DFT results

Within PET-MAD-S 1.6 (machine-learned potential), GeSc₂Te₄ (I4̄) is found to have a bulk modulus of 19 GPa.
Ca₃ZnN (Pm3̄m) was studied in DFT-PBEsol, where its bulk modulus equals 51 GPa.
Within DFT-r2SCAN, KAgO₂ (Cmcm) is found to have a bulk modulus of 36 GPa.
Mg2Ge3O8 (P63mc) was studied in SevenNet-l3i5 (machine-learned potential), where its bulk modulus equals 146 GPa.
InGa₂Sb₃ (Cmc2₁) was studied in DFT-PBEsol, where its bulk modulus equals 48 GPa.
Within EAM (force field), Co₃PdPtNi₃ (Fmmm) is found to have a bulk modulus of 189 GPa.
Within DFT-r2SCAN, barium gallate (Fd3̄m) is found to have a bulk modulus of 141 GPa.
Ca₂Ir₄ZnGa₃ (P4̄m2) was studied in DFT-HSE06, where its bulk modulus equals 125 GPa.
Within MACE-MPA-0 (machine-learned potential), RhPd4Ni4 (I4/mmm) is found to have a bulk modulus of 183 GPa.
Ru₂Co₂NiAl₅ (R3̄m) was studied in SevenNet-l3i5 (machine-learned potential), where its bulk modulus equals 197 GPa.
V₅Rh₄Pd (P4/mmm) was studied in DFT-HSE06, where its bulk modulus equals 255 GPa.
Ru₃Co₂Ni₂ (Cm) was studied in MACE-MPA-0 (machine-learned potential), where its bulk modulus equals 237 GPa.